First-principles data

Task: estimate the HSE06 result for Sr2PaN3 [Fddd, orthorhombic].
Answer: computed minimum direct energy gap 2.37 eV and computed band gap including spin-orbit coupling 2.21 eV

Task: estimate the HSE06 result for Sr3Se2Br2 [R-3m, rhombohedral].
Answer: computed minimum direct energy gap 4.35 eV

Q: What does r²SCAN give for the (02-1) surface of Ga15AlHfSn7O40 [P1]?
A: The specific surface energy is 1.09 J/m^2.

Task: estimate the r²SCAN result for Y2ScIrW2O12 [P2_1, monoclinic].
Answer: volume per atom 12.0 Å³/atom